Calculated properties

With r²SCAN, we obtain for a metal with a share of the trapped electrons at an O vacancy (charge 0) in a-InGaZnO (In:Ga:Zn = 1:2:1) (remark: such values missed their lab check; a learned potential made the glass; some sites include a lasting rearrangement of the glass) an absolute ⁷¹Ga C_Q (highest of 38 sites where that metal is Ga) of 33.6 MHz, a SD (1σ) of absolute ⁷¹Ga C_Q values (38 Ga sites) of 6.2 MHz, a mean absolute quadrupolar coupling constant C_Q (e²qQ/h) of ⁷¹Ga over the 35 sites with 3 O neighbours of 19.0 MHz and a mean absolute quadrupolar coupling constant C_Q (e²qQ/h) of ⁷¹Ga over the 3 sites with 4 O neighbours of 22.0 MHz.